Calculations on Pt(111)-supported Ru2 cluster (unreacted with the surface) with PBEsol (remark: the same calculation in r2SCAN+rVV10 missed its lab check; its magnetic state differs between methods) yield an energy of the heaped or upright form less the flat-lying form of 2.37 eV.

Calculations on Pd_3 cluster on the clean α-Al<sub>2</sub>O<sub>3</sub>(0001) surface (unreacted with the surface) with r2SCAN+rVV10 (remark: this method missed its lab check; the heaped form may be barely stable, or a saddle; the flat form isn't level) yield an energy of the heaped or upright form less the flat-lying form of 0.57 eV.

With RPBE, we obtain for cluster of 4 Cu atoms on Cu(111) (unreacted with the surface) (remark: the same calculation in r2SCAN+rVV10 missed its lab check) an energy of the heaped or upright form less the flat-lying form of 0.43 eV.

With r2SCAN+rVV10, we obtain for Ag_5 cluster on the clean Ti-terminated TiN(111) surface (unreacted with the surface) (remark: this method missed its lab check; the program warned about an electronic state; the slab's magnetism may be an artefact) an energy of the heaped or upright form less the flat-lying form of 1.04 eV.

With HSE06+D3(BJ)//r2SCAN+rVV10, we obtain for adsorbed Pt cluster of size n = 2 on an isolated MoS<sub>2</sub> monolayer with a 1/16 fraction of S vacancies in its top S plane (unreacted with the surface) (remark: the same calculation in r2SCAN+rVV10 missed its lab check; only one of the forms has an atom in the vacancy; a much lower form may have been missed; the flat form isn't level) an energy of the heaped or upright form less the flat-lying form of 3.88 eV.

Calculations on a 2-atom Co cluster on Si(111), with one CH3 on each top Si atom (unreacted with the surface) with HSE06+D3(BJ)//r2SCAN+rVV10 (remark: the same calculation in r2SCAN+rVV10 missed its lab check; may include a change of the surface itself; an atom lies within the surface; a much lower form may have been missed; the flat form isn't level) yield an energy of the heaped or upright form less the flat-lying form of 2.80 eV.

Calculations on Ru_4/c-TaN(100) (clean surface, distorted cubic substrate) (unreacted with the surface) with PBEsol (remark: the same calculation in r2SCAN+rVV10 missed its lab check; a soft, vacancy-free slab, unlike the real crystal) yield an energy of the heaped or upright form less the flat-lying form of 0.27 eV.

With PBEsol, we obtain for a 4-atom Mg cluster on graphene (unreacted with the surface) (remark: the same calculation in r2SCAN+rVV10 missed its lab check; a larger cell may hold a lower, longer shape) an energy of the heaped or upright form less the flat-lying form of -0.36 eV.

Calculations on a cluster of 4 Pt atoms on the bare ZrN(100) surface (unreacted with the surface) with PBEsol (remark: the same calculation in r2SCAN+rVV10 missed its lab check) yield an energy of the heaped or upright form less the flat-lying form of -0.36 eV.

With r2SCAN+rVV10, we obtain for Ru(0001)-supported Al4 cluster (unreacted with the surface) (remark: this method missed its lab check; a larger cell may hold a lower, longer shape; the program warned about an electronic state) an energy of the heaped or upright form less the flat-lying form of 1.71 eV.

Calculations on Pt_6 cluster on monolayer WSe<sub>2</sub> (unreacted with the surface) with r2SCAN+rVV10 (remark: this method missed its lab check) yield an energy of the heaped or upright form less the flat-lying form of -1.34 eV.

Calculations on In_3 on monolayer h-BN (unreacted with the surface) with r2SCAN+rVV10 (remark: this method missed its lab check) yield an energy of the heaped or upright form less the flat-lying form of 0.12 eV.